We ran hybrid DFT (HSE06) on Pt3V in Pmmn, No. 59 and found that its bulk modulus K is 279 GPa. We ran MACE-MPA-0 (machine-learned potential) on ordered YAs0.5Sb0.5 in P3m1, No. 156 and found that its bulk modulus K is 65 GPa. We ran MACE-MPA-0 (machine-learned potential) on Ag2MnSb2Se6 in C2, No. 5 (ordering with C2 symmetry, 44% of pairs unlike) and found that its bulk modulus K is 37 GPa. When ScZr4TiPb4 in P4/m is calculated with DFT (r2SCAN), the bulk modulus K is 98 GPa. We ran hybrid DFT (HSE06) on MoRh2 in I4/mmm, No. 139 and found that its bulk modulus K is 286 GPa. When Cl3Np in P63/m, No. 176 is calculated with SevenNet-l3i5 (machine-learned potential), the bulk modulus K is 27 GPa. When Al4Nb2Y in I4/mmm, No. 139 is calculated with MACE-MPA-0 (machine-learned potential), the bulk modulus K is 113 GPa. We ran MACE-MPA-0 (machine-learned potential) on AuCCoLa2 in P4/mmm, No. 123 and found that its bulk modulus K is 88 GPa. When C18H10Se2 in P21/c, No. 14 is calculated with HSE06+D3(BJ), the bulk modulus K is 12 GPa. When SrInAlS4 in P4/nbm is calculated with DFT (PBEsol), the bulk modulus K is 37 GPa. When MoFeIr2 in Pmmm is calculated with DFT (r2SCAN) (remark: not the ground state), the bulk modulus K is 289 GPa. We ran hybrid DFT (HSE06) on AsB2P in I-42d, No. 122 and found that its bulk modulus K is 161 GPa. We ran PET-OMat-S (machine-learned potential) on Al3CrHg2O8 in R-3m, No. 166 and found that its bulk modulus K is 156 GPa. When Au4Cd3Nb2 in P-3m1, No. 164 (using the Zr2Au4Cd3 cell parameters) is calculated with DFT (r2SCAN), the bulk modulus K is 96 GPa. When CaCu2Ga in R-3m, No. 166 (using the CaCu2Al cell parameters) is calculated with MACE-MPA-0 (machine-learned potential), the bulk modulus K is 48 GPa. We ran DFT (r2SCAN) on BaGe2O6Zn in R-3, No. 148 (using the SrZnGe2O6 cell parameters) and found that its bulk modulus K is 150 GPa.